Calculated properties

Compound	Symmetry	Case	Functional	Remark	Result
VPd	Pmma, no. 51	-	PBEsol	-	DOS within ~0.2 eV of E<sub>F</sub> 1.220 states/eV per atom; average Fermi velocity 2.741 10⁵ m/s
Ta5W3	P4/mmm	-	vdW-DF-cx	-	DOS within ~0.2 eV of E<sub>F</sub> 0.892 states/eV per atom
Ag<sub>4</sub>RhNi	I422, no. 97	-	AM05	-	DOS within ~0.2 eV of E<sub>F</sub> 0.713 states/eV per atom; spin polarisation near the Fermi level -19.83 %; maximum local spin moment 0.502 Bohr magnetons
TaMo<sub>2</sub>Mn	Immm, no. 71	-	WC	-	DOS within ~0.2 eV of E<sub>F</sub> 0.696 states/eV per atom; average Fermi velocity 5.111 10⁵ m/s
BaBi<sub>2</sub>Al<sub>2</sub>O<sub>7</sub>	R32, no. 155	-	AM05	-	mean atomic volume 18 A^3/atom
InSn<sub>2</sub>	Pnnm, no. 58	-	r²SCAN	doubtful: it relaxed to a cell whose proportions differ from the given one's by over 8%	DOS within ~0.2 eV of E<sub>F</sub> 0.561 states/eV per atom; intraband plasma frequency ω<sub>p</sub> (isotropic average) 5.129 eV; directionally averaged resistivity–mean free path product 15.17 10⁻¹⁶ Ω m²
AgPS	Pnma	-	SevenNet-0 (machine-learned potential)	-	formation energy -0.1 eV per atom
ScAl3N4	Amm2	-	HSE06	-	calculated direct gap E<sub>g</sub>,dir 4.393 eV
orthorhombic Cd3 S1 Se1 Te1	C222$_{1}$	-	HSE06	-	mean nearest-neighbour (NN) distance of sulfur for a coordination number of 4 2.575 angstrom
ordered Mg<sub>0.5</sub>Hg<sub>0.5</sub>Te	P3m1, no. 156	-	WC	without LO-TO splitting	highest phonon wavenumber at q = 0 (without LO–TO splitting) 271 cm-1
CaCdO2	R-3m	-	LDA	-	mean atomic volume 13 A^3/atom
MgCdHg<sub>2</sub>Se<sub>4</sub>	I-42m, no. 121	ε_[100] = +1.6%, uniaxial	PBEsol	without LO-TO splitting	highest phonon wavenumber at q = 0 (without LO–TO splitting) 271 cm-1
InGa<sub>4</sub>P<sub>3</sub>As<sub>2</sub>	R3m, no. 160	+1.5% uniaxial deformation along [11-20], cell otherwise fixed	LDA	-	calculated E<sub>g</sub> 0.5 eV
Li<sub>3</sub>AgTe	P6<sub>3</sub>/m, no. 176	-	SOGGA	-	formation energy -0.4 eV per atom
InGaNAs	Pmc2<sub>1</sub>, no. 26	-	r²SCAN	-	mean atomic volume 19 A^3/atom
VRuIrGa	F-43m	at 1.5 GPa	HSE06	without LO-TO splitting	highest phonon wavenumber at q = 0 (without LO–TO splitting) 240 cm-1